Computed values

PbCd3SnTe5 (Cm) by PET-OMat-S (machine-learned potential) (remark: doubtful: the cell and its end members may not have kept one structure) -> formation energy referenced to the I4/m phases of PbSn4Te5 and PbCd4Te5 -1.465 meV per atom